Formula; Space group; System; Theory; Result
t-NbLaO4; -; Ru_Nb center, substituted fraction x = 1/8; DD-RSH-CAM; "computed E_LUMO − E_HOMO 3.506 eV; total spin moment ms of the cell 1 μ_B; largest local magnetic moment (spin contribution) 0.601 μ_B"
Mn2CoAl intermetallic; F-43m, cubic; -; GAM; computed E_LUMO − E_HOMO 0.000 eV
CsRbMgSn intermetallic; Amm2, orthorhombic; As_Sn center (site 1 of 2), substituted fraction x = 1/8; TM; computed E_LUMO − E_HOMO 0.000 eV
SrTiO3 (strontium titanium oxide); Imma, orthorhombic; N_O center (5-fold site), 4.17% N substitution; HSE; "computed E_LUMO − E_HOMO 1.751 eV; total spin moment ms of the cell 1 μ_B; largest local magnetic moment (spin contribution) 0.535 μ_B"